BLYP gives monoclinic Pb₆S₅Se(110) [P2/m, No. 10] (11.1-Å-thick slab) (remark: doubtful: it includes the strain energy of another functional's geometry) a surface energy of 0.35 J/m2. PET-OMAD-S (machine-learned potential) predicts that orthorhombic NbWO₄(010) [Cmmm, No. 65] (3.6-Å-thick slab) has a surface energy of 1.39 J/m2. SevenNet-l3i5 (machine-learned potential) predicts that orthorhombic IrSnO₄(100) [Cmmm, No. 65] (10.0-Å-thick slab) has a surface energy of 1.35 J/m2. rev-vdW-DF2 gives α-tin monosulfide(110) (3.8-Å-thick slab) (remark: doubtful: it includes the strain energy of another functional's geometry) a surface energy of 0.40 J/m2. DFT (PBEsol) gives rhombohedral Ga₃Al₂As₄Sb(112̄0) [R3m, No. 160] (6.1-Å-thick slab) a surface energy of 0.69 J/m2. rigid-ion Morse (force field) predicts that orthorhombic GeSiO₄(010) [Cmmm, No. 65] (15.3-Å-thick slab) has a surface energy of 1.89 J/m2. DFT-LDA predicts that a (101̄0)-oriented surface of rhombohedral Al₂S₃ (aluminum sulfide) [R3̄c, No. 167] (7.0-Å-thick slab) has a surface energy of 0.80 J/m2. DFT (PBE) predicts that the (11-20) surface of NiAs-type CrSb [P63/mmc] (6.0 Å film) has a surface energy of 1.09 J/m2.